| compound | space group | case | theory | remark | result |
|---|---|---|---|---|---|
| MnPd6Ni | P4/mmm | Au substituting for Pd (next to 2 Mn, 2 Ni and 8 Pd), 1 in 24 | DFT-r2SCAN | - | DOS near E_F (about ±0.4 eV) 0.840 states/eV per atom; DOS spin polarization near E_F -37.00 %; net μ_spin per cell 28.01 Bohr magnetons; maximum site-projected spin moment 4.261 Bohr magnetons |
| Mg4AuCu | I422, tetragonal | - | DFT-PBEsol | - | DOS near E_F (about ±0.4 eV) 0.363 states/eV per atom |
| TaCoCuAl | P4mm | Ir substituting for Co, 1 in 8 | DFT-PBEsol | - | DOS near E_F (about ±0.4 eV) 0.628 states/eV per atom |
| Zr4AlN3 | P63/mmc | neutral Al-on-N antisite (site 2 of 2), 48-atom cell | DFT-r2SCAN | - | DOS near E_F (about ±0.4 eV) 0.267 states/eV per atom |
| TaWSe4 | Pmma, orthorhombic | - | DFT-HSE06 | - | DOS near E_F (about ±0.4 eV) 0.330 states/eV per atom |
| Y2Rh3Sn5 | Cmc21, orthorhombic | Cd atom occupying a Sn lattice site (site 2 of 5), doped with 10% cadmium | MS-PBEl | - | DOS near E_F (about ±0.4 eV) 0.495 states/eV per atom |
| Pt5SSe9 | P3m1, trigonal | neutral vacancy on the Se sublattice (site 2 of 9), calculated in a cell of 60 atoms | DFT (LDA) | - | DOS near E_F (about ±0.4 eV) 0.270 states/eV per atom |
| MnCo2Sn | P4/mmm, tetragonal | Ge atom occupying a Sn lattice site, doped with 25% germanium | WC | - | DOS near E_F (about ±0.4 eV) 0.555 states/eV per atom; DOS spin polarization near E_F 32.11 %; net μ_spin per cell 20.01 Bohr magnetons; maximum site-projected spin moment 3.072 Bohr magnetons |
| Y8Si3PTe4 | R-3m, rhombohedral | neutral vacancy on the Te sublattice (site 2 of 2), calculated in a cell of 32 atoms | DFT-HSE06 | - | DOS near E_F (about ±0.4 eV) 0.241 states/eV per atom |
| Ti5Nb2Au | I4/mmm, tetragonal | - | TM | - | DOS near E_F (about ±0.4 eV) 1.510 states/eV per atom |
| AgInSe2 | R-3m, rhombohedral | Bi atom occupying a Se lattice site, doped with 12.5% bismuth | HSE12 | - | DOS near E_F (about ±0.4 eV) 0.247 states/eV per atom |
| HfTaSe3Te | P3m1, trigonal | I atom occupying a Te lattice site, sublattice concentration 1/4 | HSE06+D3(BJ) | - | DOS near E_F (about ±0.4 eV) 0.260 states/eV per atom |
| Ga2AlN2As | Pm | neutral Al-on-Ga antisite (site 3 of 4), 24-atom cell | DFT-HSE06 | - | DOS near E_F (about ±0.4 eV) 0.050 states/eV per atom |
| Ti4CrCN4 | C2/m | neutral Ti vacancy (next to 1 C and 5 N), 30-atom cell | DFT-HSE06 | not the ground state; doubtful: the average over energy may be far from the value at the Fermi level itself, and can even change the other way | DOS near E_F (about ±0.4 eV) 0.185 states/eV per atom |
| Pt4GeSi | P4/mmm | neutral Pt-on-Ge antisite, 24-atom cell | DFT-r2SCAN | - | DOS near E_F (about ±0.4 eV) 0.369 states/eV per atom |
| Ba4Sr8MgIn3 | I4mm, tetragonal | - | DFT-r2SCAN | - | DOS near E_F (about ±0.4 eV) 0.950 states/eV per atom; mixing energy relative to BaSr2Mg and BaSr2In in the P4mm structure -4.693 meV/atom |